Crystal; Functional; Remark; Formation energy (against CH4(g) and H2(g)) [eV]
CH3CH2CH2(ads) on NiAl(110) with Al/Ni termination; rev-vdW-DF2; this method missed its lab check; 2.06
CH3CH2C(ads) on NiSi(111) with Ni/Si termination; r²SCAN+rVV10//rev-vdW-DF2; the same calculation in rev-vdW-DF2 missed its lab check; 2.26